DFT results

| Formula | Symmetry | Theory | Result |
|---|---|---|---|
| tetragonal Pd₂Cu₃Ag | P4/mmm | r2SCAN meta-GGA | Bader partial charge averaged over Pd sites -0.28 e; Bader partial charge averaged over Cu sites 0.21 e; Bader partial charge averaged over Ag sites -0.06 e |
| monoclinic Ag₃Zn₃Ga₂ | C2/m | r2SCAN meta-GGA | elastic constant C44 37.3 GPa; elastic constant C55 15.6 GPa; elastic constant C66 31.2 GPa; elastic constant C15 -4.1 GPa; elastic constant C25 -1.3 GPa; elastic constant C35 -8.1 GPa |
| monoclinic Ca₂CoScO₆ | P2₁/c | r2SCAN+U shifted to the HSE06 gap | computed E_onset − E_g 0.09 eV; direct absorption onset at α = 10 μm⁻¹ 2.06 eV; optical absorption coefficient for vertical transitions at a wavelength of 589 nm 13 per μm; ideal solar cell efficiency for a 0.5 μm thick absorber with direct absorption only 24.5 % |
| Pd2Pt2Cu5 | P-1 | r2SCAN meta-GGA | PDOS(E_F) of palladium 4d orbitals per eV per atom of Pd 0.51; PDOS(E_F) of platinum 5d orbitals per eV per atom of Pt 0.50; PDOS(E_F) of copper 3d orbitals per eV per atom of Cu 0.15 |
| cubic Ba₂Sr₆Ni | Fm3̄m | r2SCAN meta-GGA | volume 52 A^3/atom |
| monoclinic AcCrOSe₂ | C2/m | r2SCAN meta-GGA | PDOS(E_F) of chromium 3d orbitals per eV per atom of Cr 0.21; PDOS(E_F) of actinium 6d orbitals per eV per atom of Ac 0.013; PDOS(E_F) of actinium 5f orbitals per eV per atom of Ac 0.007; PDOS(E_F) of oxygen 2p orbitals per eV per atom of O 0.002; PDOS(E_F) of selenium 4p orbitals per eV per atom of Se 0.072 |
| orthorhombic CuZnAl | Pnma | r2SCAN meta-GGA | mean atoms-in-molecules (AIM) basin volume for Cu 17.0 Å³; mean atoms-in-molecules (AIM) basin volume for Zn 17.1 Å³; mean atoms-in-molecules (AIM) basin volume for Al 10.8 Å³ |
| tetragonal Ba₃Sr₄In | P4/mmm | r2SCAN meta-GGA | elastic constant C11 27.2 GPa; elastic constant C12 1.9 GPa; elastic constant C13 6.9 GPa; elastic constant C33 29.6 GPa; elastic constant C44 9.5 GPa; elastic constant C66 4.3 GPa |